Simulation summary

With rev-vdW-DF2, we obtain for the band of the O-C stretch of CH3 bonded to O (mixed with the Hf-O stretch of O bonded to C and Hf; the highest in wavenumber of 3 such; one mode per cell) at the reacting site after the step O-H* + Hf(OMe)4 → O-Hf(OMe)3* + MeOH on α-cristobalite SiO2(101) with 4.9 single silanols per nm² (1.6 nm² cell) (remark: such values missed their lab check in r2SCAN+rVV10; the product may have lower forms) a harmonic wavenumber of 1181 cm-1.
Calculations on the band of the symmetric N-H stretch of weakly hydrogen-bonded NH2 bonded to Si (one mode per cell) at the reacting site after the step N-H* + SiMe2(NMe2)2 → N-SiMe2(NMe2)* + HNMe2 on NH₂/NH-terminated β-Si₃N₄(0001) (6.0 NH₂ nm⁻², 6.0 NH nm⁻²) (1.5 nm² supercell) with DFT-PBEsol (remark: such values missed their lab check in r2SCAN+rVV10; the product may have lower forms) yield a harmonic wavenumber of 3354 cm-1.
Calculations on the band of the symmetric Si-H stretch of SiH3 bonded to Ge (2 modes per cell) at the reacting site after the step Si2H6(g) → SiH3* + SiH3* (at the two atoms of one dimer (bare Ge and bare Ge)) on Si(001)-(2×1):H surface (termination intact outside the sites involved) (2.4 nm² supercell) with rev-vdW-DF2 (remark: the product may have lower forms) yield a harmonic band position averaged over modes with intensities as weights of 2129 cm-1.
Calculations on the band of the umbrella of CH3 bonded to N (2 modes per cell) at the reacting site after the step SiMe3(NMe2) → SiMe3* + NMe2* on (0001)-oriented α-Al₂O₃ with a bare surface (1.4 nm² supercell) with rev-vdW-DF2 (remark: such values missed their lab check in r2SCAN+rVV10; the product may have lower forms) yield a harmonic band position averaged over modes with intensities as weights of 1395 cm-1.
Calculations on the band of the bend of OH bonded to Ga (mixed with the wag of OH2 bonded to Ga; the higher in wavenumber of 2 such; 7 modes per cell) on GaN(0001), with OH on three in four of the top Ga atoms and H2O on the rest (1.0 nm² cell) with rev-vdW-DF2 (remark: the slab has an unscreened polarization field) yield a harmonic band position averaged over modes with intensities as weights of 968 cm-1.
Calculations on a Cl–H defect pair (Cl_C–Hᵢ) in 4H-carborundum (4H polytype, charge 0, Cs symmetry, local vibrational mode: the 3rd highest of 3, a bend or wag of H across its bond to Si) with DFT-r2SCAN yield a harmonic wavenumber of 1408 cm-1 and a harmonic LVM frequency ω after D-for-H substitution at the defect of 1045 cm-1.
With HSE06 at r2SCAN's lattice, we obtain for a vacancy–H defect pair (V_Hf–Hᵢ) in baddeleyite-type hafnium(IV) oxide (charge -1, at a 3-fold site of O, C1 symmetry, local vibrational mode: the highest of 3, mainly a stretch of O-H) (remark: the structure may be metastable in r2SCAN; the structure changed as it relaxed) a harmonic wavenumber of 3702 cm-1.
Calculations on a H–H defect pair (Hᵢ–Hᵢ) in GaAs (gallium monoarsenide) (charge 0, Cs but nearly D2d symmetry, local vibrational mode: the highest of 4, mainly a stretch of H-H) with DFT-r2SCAN yield a harmonic wavenumber of 4127 cm-1, a harmonic vibrational frequency (64-site supercell, single k-point) of 4142 cm-1 and a harmonic frequency with both H atoms of the defect replaced by D of 2919 cm-1.